PET-OMat-S (machine-learned potential) gives a neutral Si-site vacancy (V_Si) (site 3 of 5) in SnSi₅C₂Ge₄ in P1, #1 (vs. pure elements, 24 atoms/cell) an E_f of 1.31 eV.
PET-OMat-S (machine-learned potential) predicts that a neutral Te-site vacancy (V_Te) (site 5 of 5) in a sheet of Sb₄STe₅ (vs. pure elements, 20 atoms/cell) has an E_f of 1.20 eV.